DFT results

Cu3TaTe2S2 [No. 35] by DFT (r2SCAN) -> cell volume per atom 23.5 Å3/atom
Li2PbI4 [No. 65] by r²SCAN+rVV10 -> cell volume per atom 33.4 Å3/atom
LiCuMnO4 [No. 74] by DFT (r2SCAN) -> cell volume per atom 9.7 Å3/atom
BiGeTe3 [No. 148] by G0W0@r²SCAN (with r²SCAN's spin-orbit coupling added) -> calculated minimum direct band gap (G0W0+SOC) 0.44 eV, lowest direct bandgap relative to the fundamental bandgap (one-shot GW with spin-orbit interaction) 0.00 eV
Sc3Ga5O12 [No. 230], vanadium replacing scandium by r²SCAN, against HSE06's band edges -> donor transition level below the conduction band minimum 3.42 eV, acceptor energy level EA measured from the top of the valence band 4.39 eV, trap depth of the deepest defect level, relative to the nearest band edge 2.03 eV
LaSc15In32O72 [No. 143] by DFT (r2SCAN) -> net magnetization 0.00 Bohr magnetons per atom
BaAs2P [No. 12] by r²SCAN+rVV10 -> bulk modulus B 44 GPa
SrCaU2O8 [No. 166], iridium replacing calcium (Ir_Ca) by the study of a defect in HSE06 (with r²SCAN's lattice and size correction) -> EC − ED (HSE06) 1.56 eV, HSE06 defect acceptor level above the VBM 2.83 eV, HSE06 energy separation between the deepest defect level and the nearest band edge 1.82 eV
CaZn2P2 [No. 164] by r²SCAN+rVV10 -> theoretical density 4.12 g/cm³, decomposition energy ΔEd (compound minus competing phases) -105 meV/atom, E_coh 3.38 eV atom⁻¹
TiRh5 [No. 123] by DFT (r2SCAN) -> net magnetization 0.00 Bohr magnetons per atom
MgHgSeS [No. 160], lithium replacing magnesium (Li_Mg) by the study of a defect (r²SCAN+rVV10, against HSE06's band edges) -> E_f(defect) at EF = (EV + EC)/2 for the most favorable chemical potentials -0.21 eV
body-centered cubic Y, spin polarisation off by r²SCAN+rVV10 -> theoretical density 4.45 g/cm³, E_coh 4.20 eV atom⁻¹, D(EF) 2.37 per eV per atom [measured: Y (P63/mmc): cohesive energy = 4.4 eV per atom; Y (β, bcc, Im-3m): density = 4.254 g/cm³ (high-temperature phase, actual measurement temperature unclear)]